First-principles data

wurtzite GeSi (P63mc) by r²SCAN → elastic tensor component C11 180 GPa, elastic tensor component C12 44.5 GPa, elastic tensor component C13 26.5 GPa, elastic tensor component C33 205 GPa, elastic tensor component C44 50.9 GPa
ErCrO4 (I4_122, no. 98) by r2SCAN+U and HSE06 → elastic tensor component C11 249 GPa, elastic tensor component C12 70.6 GPa, elastic tensor component C13 96.6 GPa, elastic tensor component C33 335 GPa, elastic tensor component C44 54.1 GPa, elastic tensor component C66 19.7 GPa
TlAgTeO3 (Iba2) by r2SCAN+rVV10 and r2SCAN → elastic tensor component C11 51.1 GPa, elastic tensor component C12 23.2 GPa, elastic tensor component C13 22.6 GPa, elastic tensor component C22 62.3 GPa, elastic tensor component C23 21.1 GPa, elastic tensor component C33 44.3 GPa
SrTeSe2 (Pm) by r2SCAN+rVV10 and r2SCAN → elastic tensor component C46 0.1 GPa
Ca2MgSbAs (Cmc2_1, no. 36) by r2SCAN+rVV10 and r2SCAN → elastic tensor component C11 100 GPa, elastic tensor component C12 29.9 GPa, elastic tensor component C13 31.6 GPa, elastic tensor component C22 75.5 GPa, elastic tensor component C23 23.4 GPa, elastic tensor component C33 64.8 GPa
BaRuSbO6 (P312, no. 149) by r2SCAN and HSE06 → elastic tensor component C11 202 GPa, elastic tensor component C12 104 GPa, elastic tensor component C13 56.1 GPa, elastic tensor component C33 110 GPa, elastic tensor component C44 35.0 GPa, elastic tensor component C15 -15.6 GPa
SrLa2HfO6 (R3, no. 146) by r²SCAN → elastic tensor component C15 10.1 GPa
In2Te3 (Cc, no. 9) by r2SCAN+rVV10 and r2SCAN → elastic tensor component C44 12.4 GPa, elastic tensor component C55 10.0 GPa, elastic tensor component C66 12.3 GPa, elastic tensor component C15 0.4 GPa, elastic tensor component C25 0.1 GPa, elastic tensor component C35 -0.4 GPa
CaVSi2O7 (C2, no. 5) by r2SCAN+U and HSE06 → elastic tensor component C44 86.5 GPa, elastic tensor component C55 103 GPa, elastic tensor component C66 72.0 GPa, elastic tensor component C15 -8.1 GPa, elastic tensor component C25 34.8 GPa, elastic tensor component C35 13.8 GPa
HIO3 (P2_12_12_1, no. 19) by r2SCAN+rVV10 and r2SCAN → elastic tensor component C11 41.9 GPa, elastic tensor component C12 22.9 GPa, elastic tensor component C13 13.6 GPa, elastic tensor component C22 73.5 GPa, elastic tensor component C23 11.8 GPa, elastic tensor component C33 56.5 GPa
ZrIrBi (F-43m, no. 216) by r²SCAN → elastic tensor component C11 233 GPa, elastic tensor component C12 103 GPa, elastic tensor component C44 61.7 GPa
Al4Sb3As (P-43m, no. 215) by r2SCAN+rVV10 and r2SCAN → elastic tensor component C11 93.3 GPa, elastic tensor component C12 45.4 GPa, elastic tensor component C44 44.4 GPa
CaLaPTe (R3m, no. 160) by r2SCAN+rVV10 and r2SCAN → elastic tensor component C11 102 GPa, elastic tensor component C12 30.5 GPa, elastic tensor component C13 36.7 GPa, elastic tensor component C33 87.5 GPa, elastic tensor component C44 41.2 GPa, elastic tensor component C14 11.2 GPa
Ni2GaS3 (Cc, no. 9) by r2SCAN+U and PBEsol+U → elastic tensor component C44 25.5 GPa, elastic tensor component C55 28.8 GPa, elastic tensor component C66 28.2 GPa, elastic tensor component C15 13.0 GPa, elastic tensor component C25 -12.7 GPa, elastic tensor component C35 -7.8 GPa
InGaN2 (Pmc21) by r²SCAN → elastic tensor component C11 274 GPa, elastic tensor component C12 116 GPa, elastic tensor component C13 92.8 GPa, elastic tensor component C22 284 GPa, elastic tensor component C23 103 GPa, elastic tensor component C33 306 GPa
TiGeTe4 (Cmc21) by r2SCAN+rVV10 and r2SCAN → elastic tensor component C11 93.0 GPa, elastic tensor component C12 14.5 GPa, elastic tensor component C13 15.7 GPa, elastic tensor component C22 30.6 GPa, elastic tensor component C23 15.1 GPa, elastic tensor component C33 80.7 GPa